First-principles data

BaSrMg2 intermetallic (space group P4/mmm) | r2SCAN | ε′(633 nm): -2.6 | imaginary part of the dielectric function at 633 nm: 11
NbMnRhGa intermetallic (space group F-43m) | r2SCAN | mean Bader basin volume V_Bader of Nb: 14.1 Å3 | mean Bader basin volume V_Bader of Mn: 12.4 Å3 | mean Bader basin volume V_Bader of Rh: 18.5 Å3 | mean Bader basin volume V_Bader of Ga: 14.2 Å3
sodium chromium oxide (Na2Cr2O7) (space group P-1) | r2SCAN + SOC | valence-band spin splitting Δv: 0.00 meV | valence-band linear Rashba/Dresselhaus spin-splitting coefficient: 0.00 eV Å | SOC-induced conduction-band spin splitting: 0.00 meV | conduction-band spin-splitting coefficient α: 0.00 eV Å
barium tin telluride (BaSn2Te4) (space group I422) | r2SCAN+rVV10 | heat of formation: -0.70 eV per atom